Computed values

formula; symmetry; functional; mean atoms-in-molecules (AIM) basin volume for Au [Å^3]; mean atoms-in-molecules (AIM) basin volume for Cl [Å^3]
gold(I,III) chloride (AuCl2); No. 2; r2SCAN+rVV10; 21.1; 26.5